DFT results

At the DFT-r2SCAN level, Zr impurity diffusion in bulk bcc-Mo (remark: this method missed its lab check) shows a diffusion barrier of the Zr_MoV_Mo pair of 1.47 eV.